DFT results

Within r2SCAN molecular dynamics, the recoil ejection of SiH from the surface of Si(111), with one H on each top Si atom (kick 25° from the outward normal at a random open azimuth to the group SiH as a whole, which has 3 Si-Si bonds to the surface and whose Si lies 1.50 Å below the highest atom, 1.15 nm² cell at 0 K, one trajectory after a recoil of 10.03 eV) is found to have a rise of the SiH (at 93.36 fs) of 3.52 Å, a rise of the SiH (at 119.26 fs) of 4.02 Å and a rise of the SiH (at 149.94 fs) of 4.50 Å.